| formula | symmetry | case | theory | remark | result |
|---|---|---|---|---|---|
| WVS4 | P-3m1 | - | PBE | - | electronic DOS in a window of about ±0.4 eV centered on the Fermi energy 0.247 states/eV per atom; spin polarisation near the Fermi level -20.80 %; maximum site-projected spin moment 0.793 Bohr magnetons |
| FeCo2NiB2 | Cm | - | BLYP | doubtful: it includes the strain energy of another functional's geometry | ΔEf -0.11 eV per atom |
| 2H-CuInO2 | P63/mmc | +1.2% shear strain between [11-20] and [0001] | PBE0 | - | calculated minimum direct energy gap 3.185 eV |
| Mg2Mo2FeO8 | Cmce | - | r²SCAN | - | maximum site-projected spin moment 3.670 Bohr magnetons |
| Ga3Al3Sb4As2 | Pmm2 | - | LDA | - | atomic volume 26.2 Å3/atom |
| ordered InP0.25As0.25Sb0.5 | Pmm2 | - | PET-OMat-S (machine-learned potential) | - | GH 21.53 GPa; modulus of elasticity (Hill average) 55.35 GPa; Hill-averaged Poisson ratio 0.286; Vickers hardness HV from an empirical formula 3.250 GPa; polycrystalline longitudinal elastic wave velocity vl 3.704 km s⁻¹; shear sound speed (polycrystalline) 2.029 km s⁻¹ |
| MoNbTi2O8 | C2/m | (010) plane strained biaxially by -2% | PBEsol | - | atomic volume 10.7 Å3/atom |
| ordered PtS0.5Se1.5 | P1 | - | optB88-vdW | doubtful: it relaxed to a cell whose proportions differ from the given one's by over 8% | electronic DOS in a window of about ±0.4 eV centered on the Fermi energy 0.179 states/eV per atom; energy relative to the Pm ordering 0.313 meV per atom |